Task: estimate the BEEF-vdW on rev-vdW-DF2 geometries result for an ordered monolayer of the aminosilane C10H12F5NSi (O-H* + R-SiMe2(NMe2) → O-SiMe2R* + HNMe2, R = pentafluorophenyl) on hydroxylated (0001) surface of α-quartz SiO₂ (geminal silanols, 9.7 OH/nm²) (molecules packed at 2.44 per nm², 2 to a cell) (remark: this kind of calculation missed its lab check; such changes were mostly too negative).
Answer: work function shift relative to the uncoated surface, from the vacuum potential step in the absence of band bending -0.08 eV

Q: What does r2SCAN+rVV10 on rev-vdW-DF2 geometries give for an ordered monolayer of the sulfonic acid C10H5F17O3S (R-SO3H → RSO3* + H*, R = 1H,1H,2H,2H-perfluorodecyl, H* on a surface anion) on bare β-Ga2O3(010) (1.46 molecules per nm², 1 per cell) (remark: this kind of calculation missed its lab check; such changes were mostly too negative)?
A: The work function shift relative to the uncoated surface, from the vacuum potential step in the absence of band bending is -0.17 eV.

Q: What does rev-vdW-DF2 give for an ordered monolayer of the phosphonic acid C2H7O3P (R-PO(OH)2 → RPO3H* + H*, R = ethyl, H* on a surface anion) on bare AlN(10-10) (2.59 molecules per nm², 2 per cell) (remark: this kind of calculation missed its lab check; such changes were mostly too negative; protons moved, so the layer isn't quite the equation's product)?
A: The work function shift relative to the uncoated surface, from the vacuum potential step in the absence of band bending is 0.59 eV.

Q: What does BEEF-vdW on rev-vdW-DF2 geometries give for an ordered monolayer of the alkene C13H24 (Ge-H* + R-CH=CH2 → Ge-CH2CH2R*, R = undec-10-enyl) on (100)-oriented germanium (2x1 reconstruction, each dimer atom passivated by one hydrogen atom) (molecules packed at 3.13 per nm², 1 to a cell) (remark: this kind of calculation missed its lab check; such changes were mostly too negative)?
A: The work function shift relative to the uncoated surface, from the vacuum potential step in the absence of band bending is -0.54 eV.